Relaxed structures from a DFT study of a recoiling Te atom in Sb2Te3; tetradymite structure, bonded to 6 Sb, 140-atom cell at 0 K, at r2SCAN+rVV10's lattice, 48° from pointing at a bonded neighbour, on a line that passes 0.9 Å from the Te atom 4.2 Å ahead

They can include metastable forms, forms that only their symmetry keeps from distorting, and reference structures, such as a clean host or a free molecule. Many lattices were held, and may come from another functional. Learned potentials proposed many of the starting structures, and made any amorphous part.

A supercell after a recoil (56 Sb and 84 Te atoms), relaxed in r2SCAN:
140
Lattice="-10.7144 -8.6604 -10.3616 -6.4286 13.6091 -10.3616 8.5715 -12.3719 -10.3616" pbc="T T T"
Te -6.736 -6.803 -27.069
Te -6.312 -11.188 -24.398
Te -4.238 -7.465 -24.374
Te -10.655 -3.847 -24.432
Te -6.376 -3.777 -24.357
Te -2.087 -3.77 -24.38
Te -12.779 -0.125 -24.448
Te -8.62 -7.548 -24.298
Sb -4.236 -12.336 -22.82
Sb -10.676 -1.346 -22.782
Sb -2.062 -8.664 -22.7
Sb -8.578 -5.05 -22.676
Sb -4.235 -4.989 -22.669
Sb -2.077 -1.296 -22.671
Sb -6.371 -8.702 -22.582
Sb -6.387 -1.263 -22.614
Te -4.221 -9.961 -20.783
Te -10.638 1.121 -20.767
Te -4.205 -17.44 -20.684
Te -6.248 -13.682 -20.71
Te -8.497 -10.001 -20.698
Te -10.657 -6.273 -20.728
Te -6.381 -6.255 -20.708
Te -2.066 -6.252 -20.744
Te -8.512 -2.561 -20.69
Te 0.064 -2.568 -20.741
Te -4.226 -2.548 -20.678
Te -6.372 1.174 -20.702
Te -2.075 1.169 -20.701
Te -17.052 4.878 -20.74
Sb -14.935 3.518 -18.853
Sb -10.703 3.623 -18.94
Sb -1.968 3.693 -18.893
Sb -4.256 -7.47 -18.786
Sb 0.1 -7.472 -18.821
Sb -10.659 -3.816 -18.767
Sb -12.781 -0.111 -18.777
Sb -4.182 0.001 -18.754
Sb 0.085 -0.044 -18.826
Sb -4.118 -14.975 -18.721
Sb -6.358 -11.206 -18.75
Sb -8.532 -7.518 -18.727
Sb 2.201 -3.818 -18.735
Sb -6.385 -3.736 -18.711
Sb -2.085 -3.749 -18.709
Sb -8.512 -0.058 -18.73
Sb -6.357 3.64 -18.657
Sb 0.21 -15.316 -18.646
Sb -2.079 -11.26 -18.6
Sb -1.863 -18.795 -18.534
Te 0.045 -12.443 -17.06
Te -2.074 -8.827 -17.117
Te 2.209 -8.764 -17.102
Te -6.357 -8.732 -17.054
Te 2.256 -1.389 -17.118
Te -10.675 -1.315 -17.058
Te -2.05 -1.301 -17.05
Te -12.76 2.371 -17.127
Te -8.525 2.416 -17.078
Te 0.025 2.375 -17.094
Te -10.472 5.993 -17.081
Te -6.35 6.17 -17.102
Te -4.213 -12.465 -16.965
Te -4.203 -5.051 -17.037
Te 0.086 -5.067 -17.043
Te -8.547 -5.035 -17.025
Te -6.35 -1.301 -17.048
Te -4.223 2.418 -17.029
Te -2.008 -16.296 -16.91
Te 2.299 -15.512 -16.686
Sb -12.963 7.461 -16.651
Te -10.766 -6.392 -14.308
Te -8.43 -2.34 -14.318
Te -6.403 -6.263 -14.172
Te -2.058 -13.705 -14.062
Te -8.491 -10.005 -14.07
Te -4.217 -9.995 -14.076
Te -2.084 -6.29 -14.078
Te -12.779 -2.604 -14.064
Te -4.247 -2.603 -14.052
Te 0.13 -2.569 -14.067
Te -6.286 1.229 -14.081
Te -10.62 1.271 -14.139
Te -4.211 4.843 -14.093
Te -6.354 8.606 -14.066
Te 0.083 -9.965 -14.048
Te 4.336 -9.972 -14.023
Te 2.262 -6.281 -14.039
Te -2.102 1.091 -14.032
Te -8.46 4.887 -14.04
Te 2.182 -13.552 -13.908
Sb -8.649 -7.432 -12.674
Sb 6.551 -11.202 -12.505
Sb -6.558 -3.79 -12.468
Sb -8.399 0.134 -12.483
Sb -2.08 -11.202 -12.398
Sb 0.083 -7.475 -12.389
Sb 2.193 -3.816 -12.382
Sb -10.497 -2.409 -12.351
Sb -2.1 3.581 -12.352
Sb -4.159 7.332 -12.444
Sb -6.338 -11.117 -12.275
Sb 2.196 -11.146 -12.28
Sb -4.229 -7.523 -12.348
Sb -2.196 -3.894 -12.316
Sb -4.223 -0.161 -12.297
Sb 0.028 -0.156 -12.348
Sb -6.348 3.689 -12.318
Sb -8.461 7.356 -12.347
Sb -6.353 11.06 -12.312
Sb 4.4 -7.541 -12.19
Te -9.354 -4.652 -11.209
Te -4.253 -5.024 -10.498
Te -6.365 -8.753 -10.449
Te -2.086 -8.734 -10.44
Te 0.095 -5.019 -10.41
Te -6.428 -1.366 -10.405
Te -8.51 2.395 -10.412
Te -4.208 2.358 -10.382
Te -6.36 6.094 -10.393
Te -2.078 6.079 -10.414
Te -4.219 9.768 -10.411
Te 2.207 -8.666 -10.344
Te -2.119 -1.364 -10.342
Te -7.459 -5.637 -8.93
Sb -2.103 -6.231 -8.498
Sb 2.212 -6.206 -8.49
Sb -4.223 -2.507 -8.449
Sb 0.059 -2.533 -8.366
Sb -6.425 1.125 -8.414
Sb -2.095 1.153 -8.4
Sb -4.216 4.84 -8.414
Te 4.513 -7.431 -6.787
Te -2.107 -3.807 -6.729
Te 2.22 -3.769 -6.712
Te -4.207 -0.071 -6.734
Te 0.057 -0.129 -6.675
Te -2.106 3.607 -6.701
Te -4.204 7.312 -6.702
Te -2.117 -1.375 -3.692
